DFT results

Q: What does DFT (r2SCAN) give for HfNb2B4 (space group Immm, orthorhombic)?
A: The incompressibility is 268 GPa.

Task: estimate the r2SCAN+rVV10 result for C8H8HoNO9 (space group P-1).
Answer: incompressibility 35 GPa

Q: What does DFT (r2SCAN) give for La2Mg2Zn15 (space group R-3m, rhombohedral)?
A: The incompressibility is 80 GPa.

Q: What does DFT (r2SCAN) give for Ti4Rh5Al (space group P4/mmm, tetragonal)?
A: The incompressibility is 206 GPa.

Task: estimate the DFT (r2SCAN) result for La2MgNi4Ge3 (space group P-4m2, tetragonal).
Answer: incompressibility 108 GPa

Task: estimate the DFT (r2SCAN) result for Sc4MgPd2Zn (space group R-3m, rhombohedral).
Answer: incompressibility 90 GPa

Task: estimate the DFT (r2SCAN) result for Sr3WO6 (space group P2_1/c, monoclinic).
Answer: incompressibility 117 GPa

Q: What does r2SCAN+rVV10 give for SrTb2Se4 (space group Pnma, orthorhombic)?
A: The incompressibility is 55 GPa.

Task: estimate the DFT (r2SCAN) result for Ba2TiO3(TeO3) (space group R3, rhombohedral).
Answer: incompressibility 67 GPa

As measured, CoSi2 (Fm-3m) has a bulk modulus of 158 GPa (298 K, 660 Å film on Si(100), from fitted C11 and C12, Brillouin scattering).
Task: estimate the DFT (r2SCAN) result for CaF2-type CoSi2.
Answer: incompressibility 198 GPa

Q: What does r2SCAN+U give for Mn3Sn(PO4)6 (space group P1, triclinic)?
A: The incompressibility is 66 GPa.

Q: What does DFT (r2SCAN) give for Zr3NbC2N2 (space group R-3m, rhombohedral)?
A: The incompressibility is 263 GPa.

Task: estimate the DFT (r2SCAN) result for Zr6CoGa2 (space group P-62m, hexagonal).
Answer: incompressibility 114 GPa

Task: estimate the r2SCAN+U result for KNaFeSi4O10 (space group P-1, triclinic).
Answer: incompressibility 54 GPa

Q: What does DFT (r2SCAN) give for CoNiPd (space group C2/m, monoclinic)?
A: The incompressibility is 201 GPa.

Task: estimate the DFT (r2SCAN) result for Ti4GaSiN2 (space group P-6m2, hexagonal).
Answer: incompressibility 181 GPa